Calculated properties

Crystal  Case  Functional  Remark  ZPE correction to the sublimation energy [kJ mol⁻¹]
solid W(C8H10)(CO)3 (C8H10 has SMILES Cc1cccc(C)c1)  molecular crystal, P21/m symmetry, primitive-cell Z = 2, hypothetical structure with the Cr analogue as template  rev-vdW-DF2  this method missed its lab check on differences between like compounds  -3.9
solid Al(C3H9As)Cl3 (C3H9As has SMILES C[As](C)C)  molecular crystal, space group P21/m, 2 formula units per primitive cell, hypothetical packing copied from the Ga analogue  rev-vdW-DF2  this method missed its lab check on differences between like compounds  -3.5